amorphous HfO2 with 6.7 OH per nm², Zr atom (bonded to 4 Cl, and to 2 O of the surface) of intact adsorbed ZrCl4, coverage 0.84 per nm² by r²SCAN+rVV10 (remark: one small patch, and a learned potential made the glass; a bond of the surface opens) => shortest Zr-Cl bond distance 2.37 angstrom, max. Zr-Cl bond distance 2.66 angstrom, smallest r(Zr–O) to a substrate atom 1.94 angstrom, longest adsorbate–surface Zr–O bond 2.24 angstrom, z − z(top heavy atom of the adsorbate-free surface) -0.3 angstrom
Al2O3 (amorphous, 7.2 surface OH per nm²), Zr atom (bonded to 4 Cl, and to 3 O of the surface) of intact adsorbed ZrCl4, coverage 0.90 per nm² by r²SCAN+rVV10 (remark: one small patch, and a learned potential made the glass; the surface is metastable, as it has a lower form; a bond of the surface opens) => shortest Zr-Cl bond distance 2.38 angstrom, max. Zr-Cl bond distance 2.63 angstrom, smallest r(Zr–O) to a substrate atom 2.23 angstrom, longest adsorbate–surface Zr–O bond 2.38 angstrom, z − z(top heavy atom of the adsorbate-free surface) 0.2 angstrom
(0001) face of ruthenium with 25% of its hcp hollows filled by oxygen in a 2×2 superstructure, Zr atom (bonded to 4 Cl, and to O and Ru of the surface) of intact adsorbed ZrCl4, coverage 0.99 per nm² by r²SCAN+rVV10 => shortest Zr-Cl bond distance 2.35 angstrom, max. Zr-Cl bond distance 2.55 angstrom, d(Zr–O_surf) 2.02 angstrom, d(Zr–Ru_surf) 2.74 angstrom, z − z(top heavy atom of the adsorbate-free surface) 1.5 angstrom
InGaZnO4 (amorphous, 6.9 surface OH per nm²), Zr atom (bonded to 4 Cl, and to 2 O of the surface) of intact adsorbed ZrCl4, coverage 0.86 per nm² by r²SCAN+rVV10 (remark: one small patch, and a learned potential made the glass; the surface is metastable, as it has a lower form; a bond of the surface opens) => shortest Zr-Cl bond distance 2.41 angstrom, max. Zr-Cl bond distance 2.59 angstrom, smallest r(Zr–O) to a substrate atom 2.00 angstrom, longest adsorbate–surface Zr–O bond 2.22 angstrom, z − z(top heavy atom of the adsorbate-free surface) 0.1 angstrom